Calculated properties

(2×1) Si(100) with one hydrogen atom chemisorbed on each atom of the surface dimers, etch step (*Si)2(*SiH)Si• + COF2(g) → (*Si)2(*SiH)SiF + COF(g) (the dangling bond taking F from COF2), periodic slab with a lateral area of 1.18 nm²; r2SCAN+rVV10; Si-F distance at the transition state (a bond that the reaction forms): 2.11 Å; F-C distance at the transition state (a bond that the reaction breaks): 1.51 Å; lower bound on the transition state's imaginary frequency: 646 cm-1
(101) α-cristobalite SiO2 bearing 4.9 NH2 groups per nm², etch step (*O)3Si(NH2) + HF(g) → (*O)2SiF(NH2) + *OH (HF breaking the Si-O back bond), periodic slab with a lateral area of 1.63 nm²; r2SCAN+rVV10 (remark: the saddle covers only a later part of the step; the surface is metastable, as it has a lower form); Si-F distance at the transition state (a bond that the reaction forms): 1.66 Å; O-H distance at the transition state (a bond that the reaction forms): 0.97 Å; F-H distance at the transition state (a bond that the reaction breaks): 2.06 Å; Si-O distance at the transition state (a bond that the reaction breaks): 2.16 Å